First-principles data

[r2SCAN] CaK₂P₄Rb₂Sr₃ (space group Fmm2) (remark: without LO-TO splitting): highest optical phonon frequency at Γ = 238 cm^-1